HSEsol run on Hf4SSe4Te3 (#1) finished: density of states within about 0.4 eV of the Fermi energy = 0.127 states/eV per atom
HSE06 run on Rh2LaP2 (#154), neutral native La interstitial, 30-atom supercell finished: density of states within about 0.4 eV of the Fermi energy = 0.327 states/eV per atom
r²SCAN+SOC run on RhIr3 (#12) finished: density of states within about 0.4 eV of the Fermi energy = 0.987 states/eV per atom
r2SCAN run on GaCoFe4 (#8) finished: density of states within about 0.4 eV of the Fermi energy = 0.416 states/eV per atom, spin polarization ratio near the Fermi energy = -27.19 %, largest single-site spin moment (m_max) = 2.824 Bohr magnetons
SOGGA run on RuBa3N3 (#176), neutral vacancy on the Ru sublattice, 28-atom supercell finished: density of states within about 0.4 eV of the Fermi energy = 0.673 states/eV per atom
LDA run on Cu2MnGaSe4 (I-42m) finished: density of states within about 0.4 eV of the Fermi energy = 0.372 states/eV per atom, spin polarization ratio near the Fermi energy = 62.05 %, largest single-site spin moment (m_max) = 3.793 Bohr magnetons
r²SCAN+rVV10 run on AlB2-type CrB2, Rh replacing Cr, 1 of 8 replaced finished: density of states within about 0.4 eV of the Fermi energy = 0.378 states/eV per atom, spin polarization ratio near the Fermi energy = 42.23 %, net spin magnetic moment per cell = 14.38 Bohr magnetons, largest single-site spin moment (m_max) = 2.151 Bohr magnetons
optPBE-vdW run on CoRh5Mo2 (#38) finished: density of states within about 0.4 eV of the Fermi energy = 0.857 states/eV per atom, spin polarization ratio near the Fermi energy = 0.11 %, largest single-site spin moment (m_max) = 0.882 Bohr magnetons
r2SCAN run on CoCN2 (#194), neutral N-on-C antisite defect, 32-atom supercell finished: density of states within about 0.4 eV of the Fermi energy = 0.318 states/eV per atom
HISS run on Ag2GeSbS4 (#31) finished: density of states within about 0.4 eV of the Fermi energy = 0.086 states/eV per atom
r²SCAN+SOC run on CuPtZr4 (#123), neutral Pt-on-Zr antisite defect (14-fold site), 24-atom supercell finished: density of states within about 0.4 eV of the Fermi energy = 0.762 states/eV per atom
HSE06 run on Al5Ru6W (#65) finished: density of states within about 0.4 eV of the Fermi energy = 0.332 states/eV per atom
r2SCAN run on Mo2WNb (#216) (remark: doubtful) finished: density of states within about 0.4 eV of the Fermi energy = 0.488 states/eV per atom
PBEsol run on BiCoLa2Ca (#10), Ce replacing La, 1 of 12 replaced finished: density of states within about 0.4 eV of the Fermi energy = 0.727 states/eV per atom
PBEsol run on Pd13Si2 (P-1), Ge substituting for Si, 1 in 4 finished: density of states within about 0.4 eV of the Fermi energy = 0.878 states/eV per atom
PBEsol run on Cr3Si-type PtV3, Hf replacing vanadium, 16.7% Hf-doped finished: density of states within about 0.4 eV of the Fermi energy = 1.138 states/eV per atom
HSE06 run on LaMg4Sr (#216), neutral native Mg interstitial, 24-atom supercell finished: density of states within about 0.4 eV of the Fermi energy = 0.621 states/eV per atom
HSE06 run on AlAgZr2 (#123), neutral Zr-on-Ag antisite defect, 32-atom supercell finished: density of states within about 0.4 eV of the Fermi energy = 0.623 states/eV per atom
r2SCAN run on AuCo4Ti (#216) (remark: doubtful) finished: density of states within about 0.4 eV of the Fermi energy = 0.990 states/eV per atom, spin polarization ratio near the Fermi energy = -53.79 %, largest single-site spin moment (m_max) = 1.785 Bohr magnetons
vdW-DF-cx run on Hf3Zr3TaN8 (R-3m) finished: density of states within about 0.4 eV of the Fermi energy = 0.288 states/eV per atom
PBEsol run on Al6PtCo5 (#65), neutral Al-on-Co antisite defect (site 3 of 3), 36-atom supercell finished: density of states within about 0.4 eV of the Fermi energy = 0.488 states/eV per atom, spin polarization ratio near the Fermi energy = 16.62 %, net spin magnetic moment per cell = 4.526 Bohr magnetons, largest single-site spin moment (m_max) = 0.459 Bohr magnetons
optB88-vdW run on Sc4C2Bi (#166), Pb replacing Bi, 1 of 4 replaced finished: density of states within about 0.4 eV of the Fermi energy = 0.611 states/eV per atom
r2SCAN run on Co2YP2 (#129) finished: density of states within about 0.4 eV of the Fermi energy = 0.460 states/eV per atom, spin polarization ratio near the Fermi energy = -0.60 %, largest single-site spin moment (m_max) = 0.791 Bohr magnetons
N12 run on NiCuAl3 (R3m), neutral Al vacancy (next to 6 Al, 3 Cu and 3 Ni), 35-atom cell finished: density of states within about 0.4 eV of the Fermi energy = 0.384 states/eV per atom